Computed values

Crystal, Symmetry, Functional, Result
tetragonal Zr2Cu2Zn, #127, r²SCAN, ε2^inter(0.5 eV) 53; ε2^inter(0.75 eV) 41; ε2^inter(1 eV) 34; ε2^inter(1.25 eV) 27; ε2^inter(1.5 eV) 27; ε2^inter(2 eV) 22
orthorhombic WFeB2, #38, r²SCAN, net magnetization 0.56 μB/atom
trigonal TlCrGeCl6, #149, r²SCAN+U+rVV10, volume 28.0 Å³ per atom
monoclinic C3H7NO2S, #14, r²SCAN+rVV10 shifted to the HSE06 gap, direct-transition absorption onset at α = 1 × 10⁴ cm⁻¹ 5.67 eV; computed onset–gap separation (E_onset − E_gap) 0.15 eV; direct-transition absorption onset at α = 10 × 10⁴ cm⁻¹ 6.29 eV; absorption coefficient at 589 nm from direct transitions 0.00 per μm; ideal solar cell efficiency for a 0.5 μm thick absorber with direct absorption only 0.0 %